DFT results

LaAgO2 (space group #194)
functional: r²SCAN
ΔHf: -2.19 eV/atom